| Compound | Method | Remark | ΔH_diss at 298 K [kJ mol⁻¹] |
|---|---|---|---|
| gas-phase reaction [Pb(OEt)2]2 → 2 Pb(OEt)2 | r²SCAN-D4//PBE0-D3(BJ) | not checked against measurements | 170.0 |
| the gas-phase reaction [NbEt5]2 → 2 NbEt5 | r²SCAN-D4//PBE0-D3(BJ) | not checked against measurements; the dimer is a loose pair | 20.2 |